bond-breaking step HCOOH* → CHOH* + oxygen adatom on ruthenium (0001) with a preadsorbed CH2CHCH2 density of 2.9 nm⁻², lateral cell area: 1.02 nm²
functional: harmonic transition-state theory on r2SCAN+rVV10//rev-vdW-DF2
remark: the same calculation in rev-vdW-DF2 missed its lab check on clean surfaces' barriers; any barrier to entering the layer is left out
log₁₀ of the reaction probability per gas-surface collision at 300 °C, without blocking by the layer: -2.0